Calculations on the transition state for the oxidative addition reaction Mo(CO)5 + H2O → MoH(OH)(CO)5 in the gas phase (on the singlet potential energy surface) with ωB97X-D3(BJ) yield an unsigned imaginary frequency ν_i of 1105 cm⁻¹, a C···H separation in the additional bonding contact between the reactants of 1.69 angstrom, an order of the additional carbon-hydrogen bond between the two reacting species from Mayer analysis of 0.20 and a Hirshfeld charge of the first reactant fragment of 0.21 e. With ωB97X-D3(BJ), we obtain for the transition state of the gas-phase reaction Hf(MeCp)2(CH3)2 + Si(OH)2(OSiH3)2 → Hf(OSi(OH)(OSiH3)2)(MeCp)(CH3)2 + MeCpH (singlet path; second reactant: a molecular model of a geminal silanol; surface modeled: silica; MeCpH: 1-methylcyclopentadiene) an unsigned imaginary frequency ν_i of 1187 cm⁻¹ and a Hirshfeld charge of the first reactant fragment of 0.08 e. Calculations on the transition state for the gas-phase addition reaction MoOCl3 + SiH4 → MoH(SiH3O)Cl3 (along the doublet reaction coordinate) with ωB97X-D3(BJ) yield an unsigned imaginary frequency ν_i of 416 cm⁻¹, a Mo···Si separation in the additional bonding contact between the reactants of 2.80 angstrom, an order of the additional molybdenum-silicon bond between the two reacting species from Mayer analysis of 0.25, a Hirshfeld charge of the first reactant fragment of -0.09 e and a total spin population on the atoms of the first reactant of 1.00. With ωB97X-D3(BJ), we obtain for the transition state for conversion of BBr3 and CH3OH into BBr2OCH3 and HBr by homogeneous vapor-phase protonolysis (on the singlet potential energy surface) an unsigned imaginary frequency ν_i of 1007 cm⁻¹ and a Hirshfeld charge of the first reactant fragment of -0.21 e. Calculations on the transition state of the gas-phase abstraction Ir(MeCp)(chd) + H → Ir(cyclo[C(CH2)CHCHCHCH])(chd) + H2 (doublet path; chd: 1,3-cyclohexadiene) with ωB97X-D3(BJ) yield an unsigned imaginary frequency ν_i of 1465 cm⁻¹, a Hirshfeld charge of the first reactant fragment of 0.03 e and a total spin population on the atoms of the first reactant of 0.57. Calculations on the transition state of the gas-phase reaction Al(CH3CH(CH3)O)(CH3)2 + cyclo[NHSiH2NHSiH2] → Al(NHSiH2NHSiH2CH3)(CH3CH(CH3)O)(CH3) (singlet path; second reactant: a molecular model of a silazane ring of two Si; surface modeled: silicon nitride) with ωB97X-D3(BJ) yield an unsigned imaginary frequency ν_i of 225 cm⁻¹, an Al···Si separation in the additional bonding contact between the reactants of 2.69 angstrom, an order of the additional aluminum-silicon bond between the two reacting species from Mayer analysis of 0.19 and a Hirshfeld charge of the first reactant fragment of -0.01 e. With ωB97X-D3(BJ), we obtain for the transition state for the insertion reaction Ti(CH3)Cl3 + SiH2 → Ti(SiH2CH3)Cl3 in the gas phase (on the singlet potential energy surface) an unsigned imaginary frequency ν_i of 60 cm⁻¹ and a Hirshfeld charge of the first reactant fragment of 0.07 e. Calculations on the transition state of the gas-phase oxidative addition Rh(acac) + H2 → RhH2(acac) (singlet path, step 2 of 2; acac: acetylacetonate) with ωB97X-D3(BJ) yield an unsigned imaginary frequency ν_i of 426 cm⁻¹ and a Hirshfeld charge of the first reactant fragment of 0.09 e. Calculations on the transition state of the gas-phase reaction MoH2Cp2 + Si(OH)4 → MoH2(OSi(OH)3)Cp + CpH (singlet path; second reactant: a molecular model of a silanol, in a model with no Si-H; surface modeled: silica) with ωB97X-D3(BJ) yield an unsigned imaginary frequency ν_i of 1373 cm⁻¹ and a Hirshfeld charge of the first reactant fragment of 0.18 e. With ωB97X-D3(BJ), we obtain for the transition state of the gas-phase reaction HF + SiH3OSiOSiH3 → SiHF(OSiH3)2 (singlet path; second reactant: a molecular model of a twofold Si, which is a silylene; surface modeled: silica) an unsigned imaginary frequency ν_i of 1284 cm⁻¹ and a Hirshfeld charge of the first reactant fragment of -0.07 e. Calculations on the transition state of the gas-phase reaction MoH2Cp2 + cyclo[OSiH2OSiH2] → MoH(OSiH2OSiH3)Cp2 (singlet path; second reactant: a molecular model of a siloxane ring of two Si; surface modeled: silica) with ωB97X-D3(BJ) yield an unsigned imaginary frequency ν_i of 316 cm⁻¹, a Mo···Si separation in the additional bonding contact between the reactants of 3.50 angstrom, an order of the additional molybdenum-silicon bond between the two reacting species from Mayer analysis of 0.14 and a Hirshfeld charge of the first reactant fragment of 0.54 e. Calculations on the transition state for conversion of SiH2I2 and HCl into SiHClI2 and H2 by homogeneous vapor-phase protonolysis (on the singlet potential energy surface) with ωB97X-D3(BJ) yield an unsigned imaginary frequency ν_i of 915 cm⁻¹, a Si···H separation in the additional bonding contact between the reactants of 1.80 angstrom, an order of the additional silicon-hydrogen bond between the two reacting species from Mayer analysis of 0.21 and a Hirshfeld charge of the first reactant fragment of 0.13 e. Calculations on the transition state for Si(CH3)3(OCH3) + SiH(NH2)3 → SiH(CH3)3 + Si(NH2)3(OCH3) in the gas phase (singlet path; second reactant: a molecular model of a hydride on nitride; surface modeled: silicon nitride) with ωB97X-D3(BJ) yield an unsigned imaginary frequency ν_i of 140 cm⁻¹ and a Hirshfeld charge of the first reactant fragment of 0.02 e. With ωB97X-D3(BJ), we obtain for the transition state of the gas-phase abstraction Ni(tmeda)Cl2 + H → Ni(CH3N(CH2)CH2CH2N(CH3)CH3)Cl2 + H2 (doublet path; tmeda: tetramethylethylenediamine) (remark: spin-contaminated) an unsigned imaginary frequency ν_i of 1542 cm⁻¹, a Ni···H separation in the additional bonding contact between the reactants of 1.49 angstrom, an order of the additional nickel-hydrogen bond between the two reacting species from Mayer analysis of 0.51, a Hirshfeld charge of the first reactant fragment of -0.04 e and a total spin population on the atoms of the first reactant of 1.05. With ωB97X-D3(BJ), we obtain for the gas-phase transition structure for abstraction by H from Ga(C2H5)3, forming Ga(C2H4)(C2H5)2 and H2 (along the doublet reaction coordinate) an unsigned imaginary frequency ν_i of 803 cm⁻¹, a Ga···H separation in the additional bonding contact between the reactants of 2.08 angstrom, an order of the additional gallium-hydrogen bond between the two reacting species from Mayer analysis of 0.27, a Hirshfeld charge of the first reactant fragment of 0.01 e and a total spin population on the atoms of the first reactant of 0.68. Calculations on the transition state of the gas-phase protolysis Si(CH3)3(N(CH3)2) + HCl → SiCl(CH3)2(N(CH3)2) + CH4 (on the singlet potential energy surface) with ωB97X-D3(BJ) yield an unsigned imaginary frequency ν_i of 357 cm⁻¹, a Si···H separation in the additional bonding contact between the reactants of 1.91 angstrom, an order of the additional silicon-hydrogen bond between the two reacting species from Mayer analysis of 0.14 and a Hirshfeld charge of the first reactant fragment of 0.38 e.